Computed values

We ran TASK on CdHg2SeTe2 in I-4m2 and found that its me* is 0.03 m_e. We ran DFT (r2SCAN) on kesterite-type Cu2NiSnS4 and found that its D(E) averaged from about 0.2 eV below to about 0.2 eV above EF is 0.452 states/eV per atom, its spin polarisation in the vicinity of the Fermi level is -68.30 % and its largest single-site spin moment (m_max) is 1.124 μ_B. When KLu2TaO6 in C2/m is calculated with DFT (r2SCAN), the ρ is 8.229 g/cm³, the mean NN distance is 2.066 Å, the unit-cell parameter a is 12.15 Å, the cell parameter along the b axis is 5.497 Å, the c lattice constant is 8.364 Å and the cell angle beta (conventional cell) is 105.8 deg. We ran DFT (LDA) on CdTiTeO6 in P312 (remark: doubtful: it includes the strain energy of another functional's geometry) and found that its formation energy from the elements is -2.1 eV/atom.